Computed values

infinite-layer FeSrO$_2$, at T = 600 K by r²SCAN+U → lattice thermal conductivity (a) 4.3 W/(m K), lattice thermal conductivity (b) 4.3 W/(m K), lattice thermal conductivity (c) 2.3 W/(m K)
ScOCl (Pmmn), at 600 K by r²SCAN+rVV10 → median free path (heat carriers) 4.7 nm, median speed (heat carriers) 3.4 km/s, median lifetime (heat carriers) 1.5 ps
monoclinic GaBiCa$_2$O$_6$ (P2$_1$/c, no. 14) by r²SCAN → mean phonon frequency (Ca) 216 cm-1, mean phonon frequency (Bi) 164 cm-1, mean phonon frequency (Ga) 215 cm-1, mean phonon frequency (O) 395 cm-1
cubic Ga$_7$Ni$_3$ (Im$\bar{3}$m, no. 229) by r²SCAN+SOC (remark: The undoped crystal's own electrons and holes change the coefficient by 10 μV/K or more up to 10²¹ per cm³ at 300 K, up to 10²¹ at 600 K and up to 10²¹ at 900 K, and the second set's often at heavier doping and lower temperature too. Those values, of which some even have their sign reversed, hang on the overlap, and on giving electrons and holes the same relaxation time. HSE06 gives these bands no gap) → undoped Seebeck coefficient (300 K) -4 μV/K, undoped Seebeck coefficient (600 K) -7 μV/K, undoped Seebeck coefficient (900 K) -10 μV/K